DFT results

Formula & Space group & Case & Theory & Remark & Result \\
\hline
clean (110) surface of tungsten & - & reaction Hf(OtBu)4 → Hf(OtBu)3* + OtBu* (Hf(OtBu)4 = tetrakis(tert-butoxo)hafnium) at a full inhibitor layer of bis(dimethylamino)dimethylsilane (bound by SiMe2(NMe2)2 → SiC4H12N* + C2H6N*; 1.3 per nm²), supercell area 1.48 nm², p_gas = 10 Pa & transition-state theory on rev-vdW-DF2//r2SCAN+rVV10 & not checked against measurements; from a constrained structure, not a true saddle; the inhibitors move aside, over an unknown barrier; with estimated vibrations & log10 of the surface reaction rate constant relative to the adsorbed state, k in s⁻¹, T = 250 °C -22.1 \\
amorphous InGaZnO4 with a low mass density of 4.75 g cm⁻³ & - & In atom (bonded to 5 O; 2.95 Å from the defect) at interstitial H (charge +1; as a hydroxyl; nearest metals Ga at 2.4 Å, In at 2.7 Å, Zn at 2.9 Å, In at 2.9 Å and Zn at 3.2 Å) & LAK on r2SCAN geometries & such values missed their lab check, which had only other elements; a learned potential made the glass & C_Q (e²qQ/h) of ¹¹⁵In 188 MHz \\
amorphous In-Ga-Zn oxide (In:Ga:Zn = 4:1:1) & - & Ga atom (with a share of the trapped electrons; neighbours O at 1.94, 1.95, 1.97 and 2.19 Å; nearest metal In at 2.81 Å; 1.69 Å from the defect) at an O vacancy holding one H (charge -1; as H on metal; the missing O was bonded to 3 In and 1 Zn; nearest metals Ga at 1.7 Å, In at 1.7 Å, In at 2.5 Å, In at 2.9 Å and Zn at 3.2 Å) & r2SCAN & not checked against measurements; a learned potential made the glass; metals trap two of the electrons, and in HSE06 such forms are almost never as stable as charge +1; without the cell's charged background, about 0.2 eV higher per unit of positive charge; with the core hole its sign may differ & Ga 1s binding energy shift without final-state effects, relative to the Ga average in the defect-free film 0.21 eV; Ga 1s binding energy shift in the initial-state approximation, relative to the same atom without the defect 0.23 eV \\
gaseous CrH & - & name: chromium monohydride & ωB97M-V//ωB97X-D3(BJ) & not checked against measurements; spin-contaminated & EA_v 0.43 eV \\
unimolecular decomposition of CCl2(g) to CCl(g) and Cl(g) & - & - & CCSD(T)//ωB97X-D3(BJ) & not checked against measurements & 0 K bond dissociation energy 3.26 eV \\
Ru(0001) + adatom & - & reaction Ru(CO)3* + CO(g) → Ru(CO)4* at the added Ru atom (originally bonded to 3 Ru), simulation cell with a 1.57 nm² cross-section parallel to the surface & r2SCAN+rVV10 & not checked against measurements; a state may be metastable; its electronic state is in doubt & reaction energy of ligand uptake -1.86 eV \\
beta-silicon nitride & - & complex formed by C incorporated on the Si sublattice and O incorporated on the N sublattice, charge 0, spin 1/2, on the N site with 3 Si at a mean 1.73 Å, about Cs symmetry, nucleus: O with 2 Si at 1.64 Å, part of the defect, 2.79 Å from the atom with the most spin & PBEsol on HSE06 geometries & - & isotropic ¹⁷O hyperfine constant A_iso 0.25 MHz; b(¹⁷O) in A∥ = a + 2b -0.31 MHz; electric quadrupole interaction constant eQV_zz/h of O-17 -5.33 MHz; net unpaired spin inside the atomic Voronoi polyhedron 0.002 electrons \\
the 180° domain wall on (10-10) in wurtzite Ga0.750La0.250N & - & the zigzag inversion boundary IDB*, one random arrangement of 216 sites & HSE06 on r2SCAN+rVV10 geometries & not checked against measurements; the walls aren't all flat & domain-wall energy 91 mJ/m²; average activation energy per unit wall area for moving a flat domain wall by one step 396 mJ/m² \\
formation of I⁺ and CFI2 by cleavage of the rearranged molecular ion CFI3⁺ in the gas phase & - & - & ωB97M-V//ωB97X-D3(BJ) & not checked against measurements & dissociation energy at 0 K 2.89 eV \\
orthorhombic dicobalt phosphide & - & - & rev-vdW-DF2 & a lower electronic state may exist & closest Co–Co separation 2.513 Å; minimum Co-P distance 2.141 Å; closest P–P separation 3.227 Å \\
first transition state in the aqueous cleavage of the Si-C bond of Si(OH)3-CH(SiH3)2 (a cluster model of SiC or SiCO) by HF2⁻ & - & 3 further explicit waters, etchant at 1 mol/L, associative path; at this point: Si-F forms & ωB97M-V/SMD//B3LYP-D4 & - & WBI of the Si–C bond to the leaving group 0.73; IAO net charge q(Si) of the central atom 1.82 e; IAO-derived partial atomic charge on the C being displaced -1.30 e; forming-bond Si–F Wiberg index 0.19 \\
gas-phase ion-pair formation e⁻ + AlH(NHtBu) → Al(NHtBu)⁺ + H⁻ + e⁻ & - & - & B2GP-PLYP-D3(BJ)//ωB97X-D3(BJ) & not checked against measurements & thermochemical threshold Eth(0 K) 9.00 eV \\
NiSi & Pnma & Al migration by the interstitial mechanism, axes b < a < c & PBEsol on r2SCAN geometries & not checked against measurements & migration energy along [010] 1.57 eV; migration barrier within the (100) plane 1.91 eV; migration barrier in all three dimensions 1.91 eV; solution energy at the highest saddle point, relative to bulk Al 3.78 eV; energy cost of the true interstitial over the most stable form, where it replaces a host atom on its site 0.75 eV; migration barrier for purely interstitial diffusion, without occupying a host lattice site 1.16 eV \\
CH3N(CH)CH3* on Al/Rh-terminated RhAl(110) & - & - & RPBE//rev-vdW-DF2 & the same calculation in rev-vdW-DF2 missed its lab check & ΔE_form with CH4, NH3 and H2 gases as the energy reference 3.91 eV \\
wurtzite zinc oxide & P63mc & complex formed by F incorporated on the O sublattice and Na incorporated on the Zn sublattice, charge-state-specific ground-state geometry & r2SCAN & not checked against measurements & relaxation volume ΔV_rel of the 0 charge state 7.6 Å^3; formation energy sensitivity to equibiaxial tensile strain in the (001) plane for the defect with charge 0, ∂E_form/∂ε -90 meV/%; rate of change of the formation energy with uniaxial-stress tensile strain along [100], q = 0, lowest value over orientations -26 meV/%; strain sensitivity of the defect formation energy under [100] uniaxial tensile stress, signed maximum over orientations (q = 0) -19 meV/% \\
bare TiN(100) & - & reaction Ru(tmm)(CO)3 → Ru(tmm)(CO)2* + CO* (Ru(tmm)(CO)3 = tricarbonyl(trimethylenemethane)ruthenium) at a full inhibitor layer of HCOOH (bound by HCOOH → CHO2* + ½ H2; 5.6 per nm²), less one molecule per cell,, 1.78 nm² cell & rev-vdW-DF2//r2SCAN+rVV10 & not checked against measurements & ΔE_rxn (separated reactants → adsorbed products) 0.29 eV \\